When CrMoSe4 (space group P-6m2) is calculated with r2SCAN+rVV10, the formation enthalpy is -0.65 eV/atom.

We ran r²SCAN on LiNbO3-type zinc metastannate and found that its formation enthalpy is -1.74 eV/atom.

We ran r²SCAN on Sr2CuF6 (space group Pba2) and found that its formation enthalpy is -3.41 eV/atom.

We ran r2SCAN+U on Fe-langasite Ba3Fe3TaSi2O14 and found that its formation enthalpy is -2.82 eV/atom.

When ScZr2N3 (space group Immm) is calculated with r²SCAN, the formation enthalpy is -2.05 eV/atom.

When Th2AlH4 (space group I4/mcm) is calculated with r²SCAN, the formation enthalpy is -0.51 eV/atom.

We ran r²SCAN on Rb2Pd3S4 (space group Fmmm) and found that its formation enthalpy is -0.86 eV/atom.

We ran r2SCAN+U on Ba2Mn2O5 (space group Pbam) and found that its formation enthalpy is -2.54 eV/atom.

When Sr2LaGaO5 (space group Fmmm) is calculated with r²SCAN, the formation enthalpy is -2.98 eV/atom.

When K2P2O5F2 (space group C2/c) is calculated with r²SCAN, the formation enthalpy is -2.59 eV/atom.

When Pd2B (space group Pnnm) is calculated with r²SCAN, the formation enthalpy is -0.28 eV/atom.

When TiVO4 (space group Pmn21) is calculated with r2SCAN+U, the formation enthalpy is -2.85 eV/atom.

We ran r²SCAN on LaB3O6 (space group P21/c) and found that its formation enthalpy is -2.98 eV/atom.

When magnesium tin nitride (space group I-42d) is calculated with r²SCAN, the formation enthalpy is -0.48 eV/atom.

When Ti3O3N2 (space group Cm) is calculated with r²SCAN, the formation enthalpy is -2.61 eV/atom.

We ran r²SCAN on Sc2Ti2N3 (space group C2/m) and found that its formation enthalpy is -1.83 eV/atom.

When double perovskite barium calcium tungstate (space group Fm-3m) is calculated with r²SCAN, the formation enthalpy is -3.07 eV/atom.

We ran r²SCAN on LiPtF6 (space group R-3) and found that its formation enthalpy is -1.88 eV/atom.

When K2ZnTe2 (space group Ibam) is calculated with r2SCAN+rVV10, the formation enthalpy is -1.03 eV/atom.

As measured, LiOH·H2O (C2/m) has a formation enthalpy of -188.77 kcal/mol for LiOH(H2O) (single crystal, 298 K). We ran r2SCAN+rVV10 on LiOH·H2O (space group C2/m) and found that its formation enthalpy is -1.39 eV/atom.

When Ba3Si2P4 (space group C2/c) is calculated with r2SCAN+rVV10, the formation enthalpy is -1.01 eV/atom.

We ran r²SCAN on Ca3Ta2O8 (space group C2/c) and found that its formation enthalpy is -3.28 eV/atom.

We ran r²SCAN on Pr3OsO7 (space group Cmcm) and found that its formation enthalpy is -2.89 eV/atom.

We ran r2SCAN+rVV10 on MnGa2TeSe3 (space group P1) and found that its formation enthalpy is -0.68 eV/atom.